Calculated properties

Y3Sc5N8 (P2/m), neutral N vacancy (site 4 of 4), 32-atom cell by mBEEF => calculated largest energy gap near the Fermi level 0.574 eV, calculated gap between the highest occupied and lowest unoccupied levels 0.000 eV
LuFe2Si2 (I4/mmm), (100) slab, thickness t = 3.9 Å by hybrid DFT (HSE06) (remark: doubtful) => E_vac − EF 4.44 eV